Simulation summary

1. Mg2Zn2SnPbO8 [C2/m]: r2SCAN meta-GGA mean distance between the lead site and the 6 closest atoms 2.169 Å
2. monoclinic Pb₅S₂SnTe₄ [Cm, No. 8]: r2SCAN meta-GGA mean distance between the lead site and the 6 closest atoms 3.209 Å